Relaxed structures from a DFT study of the aqueous half-reaction [As(C6H4O2)(OH)4]⁻ + 2 e⁻ ⇌ [AsO2(C6H4O2)]³⁻ + 2 H2O; ligand, in any protonation state: catecholate

They can include metastable forms and fragments. Learned potentials proposed many of the starting structures.

A dissolved species (1 As, 6 C, 4 H and 4 O atoms, charge -3, singlet), relaxed in B3LYP-D4 in a continuum of water:
15
pbc="F F F"
As 1.312 2.87 -0.444
O 1.034 0.421 2.279
C 0.424 -0.192 1.294
C 0.398 -1.609 1.176
C -0.254 -2.267 0.126
C -0.916 -1.534 -0.863
C -0.909 -0.132 -0.783
C -0.268 0.546 0.262
O -0.293 1.907 0.318
H 0.912 -2.19 1.95
H -0.243 -3.362 0.087
H -1.43 -2.037 -1.687
H -1.421 0.467 -1.542
O 0.938 2.665 -2.125
O 0.717 4.447 -0.048

A dissolved species with 12 outer waters (1 As, 6 C, 28 H and 16 O atoms, charge -3, singlet), relaxed in B3LYP-D4 in a continuum of water:
51
pbc="F F F"
As 0.21 0.982 -1.634
O 0.3 -1.311 1.258
C 0.097 -2.15 0.246
C 0.52 -3.496 0.299
C 0.32 -4.375 -0.771
C -0.311 -3.933 -1.937
C -0.739 -2.601 -2.017
C -0.551 -1.714 -0.951
O -1.006 -0.428 -1.04
H 1.016 -3.843 1.21
H 0.663 -5.411 -0.69
H -0.471 -4.612 -2.779
H -1.236 -2.227 -2.916
O -0.76 1.506 -2.995
O -0.22 2.155 -0.411
O -3.24 2.341 -2.516
H -3.032 3.005 -1.823
H -2.326 1.987 -2.737
O 2.005 2.604 1.016
H 2.35 1.686 1.073
H 1.174 2.493 0.466
O 0.622 2.273 3.427
H 1.18 2.554 2.663
H -0.083 1.748 2.967
O -0.763 -0.139 -5.058
H -0.747 0.495 -4.275
H -0.721 0.431 -5.839
O -3.689 0.075 -0.942
H -3.676 0.893 -1.491
H -2.733 -0.171 -0.921
O -1.124 0.894 1.822
H -0.672 0.026 1.632
H -0.878 1.415 1.012
O -0.304 4.051 -3.645
H -0.807 4.554 -2.988
H -0.46 3.093 -3.391
O -2.155 3.907 -0.461
H -1.767 4.75 -0.738
H -1.388 3.245 -0.471
O 2.65 -0.125 1.313
H 3.281 -0.64 0.79
H 1.766 -0.602 1.233
O 0.849 -2.086 3.729
H 0.606 -1.871 2.778
H 1.36 -1.292 4.006
O 2.759 -4.019 3.437
H 2.069 -3.318 3.567
H 3.194 -4.098 4.299
O 2.414 0.244 4.076
H 2.695 0.081 3.148
H 1.76 0.976 3.974
